{"formula": "amorphous oxide with a metal composition of In:Ga:Zn = 2:1:3", "case": "In atom (bonded to 5 O; 3.05 Å from the defect) at an O vacancy (charge +2; the missing O was bonded to 1 In, 1 Ga and 2 Zn; nearest metals Zn at 2.1 Å, Zn at 2.2 Å, In at 2.4 Å, Ga at 2.5 Å and In at 3.0 Å)", "xc": "LAK on r2SCAN geometries", "remark": "such values missed their lab check, which had only other elements; a learned potential made the glass", "C_Q (e²qQ/h) of ¹¹⁵In [MHz]": 167}
{"formula": "2×1 reconstruction of the clean Ge(001) surface", "case": "reaction Sn (second layer) + Ge (top layer) → Sn (top layer) + Ge (second layer) (direct exchange between the top two layers; the two bonded atoms swap places directly, with no adatom or vacancy to help), lateral cell area of 2.56 nm²", "xc": "transition-state theory on r2SCAN+rVV10", "remark": "not checked against measurements; a bare dimer is flat rather than buckled in some state; a structure isn't fully relaxed; its electronic state is in doubt", "log10 of the rate coefficient for crossing the barrier, in s⁻¹, at 300 °C": 1.4, "log10 of the rate coefficient for crossing the barrier, in s⁻¹, at 400 °C": 3.2, "log10 of the rate coefficient for crossing the barrier, in s⁻¹, at 500 °C": 4.5}
{"formula": "junction with 4 atomic layers of NaCl-type TaC(001) between two hcp Ru(0001) electrodes", "case": "films in order from the bottom, supercell of 5/3/5 surface cells, strained ≤ 2.5% to match, close-packed rows of each film at 14° then 14° to those of the film below", "xc": "DFT (r2SCAN)", "remark": "an idealized interface; a lower structure may exist", "spacing between the last plane of the lower Ru and the terminal TaC plane [Å]": 2.22, "closest Ru-C approach between the lower Ru and the TaC [Å]": 2.13, "closest Ru-Ta approach between the lower Ru and the TaC [Å]": 2.54}
{"formula": "gaseous RuCpH(CO)", "case": "name: carbonyl(cyclopentadienyl)hydridoruthenium", "xc": "binary-encounter-Bethe (BEB) theory on Hartree-Fock orbitals with an ωB97M-V threshold", "remark": "not checked against measurements; Hartree-Fock's electronic state may differ from DFT's", "total electron-impact ionization cross section Q_ion(8 eV) [Å²]": 0.0696, "total electron-impact ionization cross section Q_ion(10 eV) [Å²]": 0.550, "total electron-impact ionization cross section Q_ion(12 eV) [Å²]": 1.46, "total electron-impact ionization cross section Q_ion(15 eV) [Å²]": 3.27, "total electron-impact ionization cross section Q_ion(20 eV) [Å²]": 6.86, "total electron-impact ionization cross section Q_ion(30 eV) [Å²]": 12.6}
{"formula": "pair of neutral Co and Sb atoms in vacuum", "case": "lowest state found, E_int/Vnn, with Vnn the nuclear repulsion energy", "xc": "scalar-relativistic r2SCAN", "remark": "not checked against measurements", "screening function at an interatomic distance of 0.3 Å": 0.130, "screening function at an interatomic distance of 0.35 Å": 0.102, "screening function at an interatomic distance of 0.4 Å": 0.0817, "screening function at an interatomic distance of 0.45 Å": 0.0663, "screening function at an interatomic distance of 0.5 Å": 0.0529, "screening function at an interatomic distance of 0.6 Å": 0.0338}
{"formula": "SiO2/Si(001) stack compressed biaxially by 1.5%", "case": "Si atom (bonded to 1 O at 1.65 Å and 3 Si at 2.35 to 2.54 Å; 1.4 Å from the defect's centre; 0.9 Å into the Si from the interface) at an O vacancy (charge 0; 0.4 Å into the Si from the interface) in a stack", "xc": "HSE06 ΔSCF", "remark": "atoms' shifts narrowly missed their lab check; one small model of the interface; the frozen core made Si's shifts 12% too large in test molecules", "Si 2p binding energy minus its mean over interior atoms of the silicon without the defect [eV]": 1.16}
{"formula": "Ca/Si co-substituted wurtzite AlN with cation-site fractions of 8.33% Ca and 8.33% Si", "case": "(0001) thin film under -1% biaxial strain, one quasirandom Al40Ca4Si4N48 supercell", "xc": "DFT-PBEsol", "remark": "not checked against measurements", "longitudinal wave velocity along the c axis at constant electric displacement [km/s]": 10.36}
{"formula": "O-transfer step from adsorbed CH3CCC(CH3)O to the Mo(110) surface, CH3CCC(CH3)O* → CH3CCCCH3* + O*", "xc": "RPBE//rev-vdW-DF2", "Ea from the adsorbed reactant [eV]": 0.24, "transition-state level on the energy profile, with the gas-phase reactant as zero [eV]": -3.06}
{"formula": "a-In-Ga-O (In:Ga = 1:5) containing an H_i defect", "case": "-1 charge, hydroxyl H on an O linked to Ga at 1.91, 1.96 Å, next O at 1.8 Å from H", "xc": "DFT (r2SCAN)", "remark": "a learned potential made the glass; this method's wavenumbers just missed their lab check", "harmonic wavenumber of the O–H stretching mode [cm⁻¹]": 3303, "O–H bond length [Å]": 0.986, "q_Bader(H) [e]": 0.62}
{"formula": "a free-standing (110) film of 8 cation layers cut from polar orthorhombic (Pca21) HfO2", "case": "polar axis c, with 1 × (O added as a peroxide) on each face per 36 Å² cell", "xc": "r2SCAN+rVV10", "remark": "not checked against measurements", "cation interlayer distance d_7,8, counted from the higher-vacuum-level face [Å]": 1.326}
{"formula": "centrosymmetric orthorhombic (Pbcn) HfO2 with Lu dopants on 12.5% and Nb dopants on 12.5% of the metal sites", "case": "0 GPa, Hf24Lu4Nb4O64 quasirandom supercell, single configuration", "xc": "HSE06 on r2SCAN+rVV10 geometries", "remark": "not checked against measurements", "calculated energy band gap (counting any defect levels) [eV]": 5.1}
{"formula": "monoclinic Al7BN8", "sg": "No. 8", "case": "substitutional Mo on the Al site (Mo_Al), ordered alloy, Wyckoff position 4b, coordinated by 4 N at an average distance of 1.90 Å", "xc": "hybrid DFT (HSE06)", "shortest Mo–N separation, defect charge 0 [Å]": 1.99, "Mo off-site displacement, q = 0 [Å]": 0.22, "shortest Mo–N separation, defect charge -1 [Å]": 2.03, "Mo off-site displacement, q = -1 [Å]": 0.29, "shortest Mo–N separation, defect charge -2 [Å]": 2.09, "Mo off-site displacement, q = -2 [Å]": 0.33}
{"formula": "Σ99 (771)[1-10] symmetric tilt grain boundary in rock-salt TiN", "xc": "DFT (r2SCAN)", "remark": "not checked against measurements", "Griffith work of fracture of the perfect crystal on the boundary planes [J m-2]": 6.01}
{"formula": "C2H5-covered Al/Rh-terminated RhAl(110)", "case": "lateral cell area: 1.01 nm²", "xc": "optB88-vdW//rev-vdW-DF2", "remark": "not checked against measurements", "adlayer formation energy per adsorbate at 1.0/nm², with gaseous CH4 and H2 as reference states [eV]": 1.25, "adlayer formation energy per adsorbate at 3.0/nm², with gaseous CH4 and H2 as reference states [eV]": 1.22, "adlayer formation energy per adsorbate at 4.0/nm², with gaseous CH4 and H2 as reference states [eV]": 1.20, "adlayer formation energy per adsorbate at 4.9/nm², with gaseous CH4 and H2 as reference states [eV]": 1.23, "adlayer formation energy per adsorbate at 5.9/nm², with gaseous CH4 and H2 as reference states [eV]": 1.28, "adlayer formation energy per adsorbate at 6.9/nm², with gaseous CH4 and H2 as reference states [eV]": 1.48}
{"formula": "aqueous [As(C6H4O2)(OH)] complex", "case": "trigonal pyramidal, singlet, ligand bound by 2 phenolic O; ligand, in any protonation state: catecholate", "xc": "B3LYP-D4/C-PCM with no outer waters", "O–H bond length of the H with the most positive partial charge [Å]": 0.973, "zero-point vibrational energy [kJ/mol]": 264.4, "CN of As": 3}
{"formula": "bare W(110) surface", "case": "reaction [C2H5S]* + Hf(NMe2)4 → NMe2* + [C2H5S]Hf(NMe2)3 (Hf(NMe2)4 = tetrakis(dimethylamido)hafnium) at a full inhibitor layer of ethanethiol (bound by EtSH → C2H5S* + ½ H2; 6.1 per nm²), less one molecule per cell,, 1.48 nm² slab cell, gas phase at 10 Pa", "xc": "transition-state theory on optB88-vdW//r2SCAN+rVV10", "remark": "not checked against measurements; from a constrained structure, not a true saddle; the final products' energy is unknown; with estimated vibrations", "log10 of net reaction events per site per second at 150 °C, disregarding competing reactions": -19.1, "log10 of net reaction events per site per second at 250 °C, disregarding competing reactions": -16.7, "log10 of net reaction events per site per second at 350 °C, disregarding competing reactions": -15.1}
{"formula": "(0001) surface of β-Si3N4 terminated by OH (6.0 nm⁻²) and NH (6.0 nm⁻²)", "case": "etch step (*N)SiF3 + H2O(g) → *NH + SiF3(OH)(g) (H2O breaking the last Si-N back bond; once the site has reacted with 2 HF), 1.50 nm² slab model", "xc": "HSE06-D3(BJ)//r2SCAN+rVV10", "remark": "r2SCAN+rVV10 missed its lab check on barriers; the surface is metastable, as it has a lower form", "energy barrier from the adsorbed reactants to the transition state [eV]": 1.55, "transition-state energy relative to the separated reactants [eV]": 0.99, "backward activation energy Ea,b (adsorbed products as reference) [eV]": 2.09}
{"formula": "monoclinic YAl3N4", "sg": "No. 8", "case": "Mg interstitial defect (Mg_i), alloy with ordered site occupancies", "xc": "DFT (r2SCAN)", "Q_Bader(Mg), q = +2 [e]": 1.69, "Q_Bader(Mg), q = 0 [e]": 1.70}
{"formula": "the aqueous conversion of [VO2(C6H5O2)(OH)]⁻ (tetrahedral, singlet, ligand bound by 1 phenolic O, protonated at phenolic O) to [VO(C6H4O2)(OH)2(H2O)]⁻ (octahedral, singlet, ligand bound by 2 phenolic O)", "case": "balanced by liquid water; ligand, in any protonation state: catecholate", "xc": "LC-ωPBE-D3(BJ)/SMD//B3LYP-D4 with no outer waters", "remark": "not checked against measurements", "Gibbs energy change under standard-state conditions at 25 °C [kJ/mol]": 27.5}
{"formula": "the gas-phase dissociative ionization e⁻ + InMe(NMe2)2 → InMe(NMe2)⁺ + NMe2 + 2 e⁻", "xc": "PBE0-D3(BJ)//ωB97X-D3(BJ)", "remark": "not checked against measurements", "reaction threshold energy from thermochemistry at 0 K [eV]": 8.42}
{"formula": "dissociative electron capture by gaseous HfOF to give HfF + O⁻", "xc": "B2GP-PLYP-D3(BJ)//ωB97X-D3(BJ)", "remark": "not checked against measurements", "reaction threshold energy from thermochemistry at 0 K [eV]": 6.02}
{"formula": "bare Ru(0001) surface", "case": "tricarbonyl(trimethylenemethane)ruthenium adsorbed on a full inhibitor layer of HCOOH (bound by HCOOH → CHO2* + ½ H2; 7.6 per nm²), less one molecule per cell,, slab cell with a surface area of 1.57 nm²", "xc": "transition-state theory on rev-vdW-DF2//r2SCAN+rVV10", "remark": "not checked against measurements; the inhibitors move aside, over an unknown barrier; with estimated vibrations", "Arrhenius desorption activation energy of the intact molecule at 250 °C [eV]": 0.56, "150 °C rate constant for desorption as the intact molecule, as log10(k/s⁻¹)": 11.4, "250 °C rate constant for desorption as the intact molecule, as log10(k/s⁻¹)": 12.8}
{"formula": "gas-phase dissociative electron attachment e⁻ + SiMe2I → SiMeI⁻ + CH3", "xc": "ωB97M-V//ωB97X-D3(BJ)", "remark": "not checked against measurements", "reaction threshold energy from thermochemistry at 0 K [eV]": 1.22}
{"formula": "gaseous CoCl2(NH3)", "case": "name: amminedichlorocobalt", "xc": "PBE0-D3(BJ)//ωB97X-D3(BJ)", "remark": "not checked against measurements", "vertical ionization energy [eV]": 9.27, "adiabatic ionization energy [eV]": 9.03, "vertical electron affinity [eV]": 1.19, "adiabatic electron affinity (anion is a weakly bound complex of fragments) [eV]": 1.53, "vertical photodetachment energy of the anion (loosely associated fragments) [eV]": 2.71}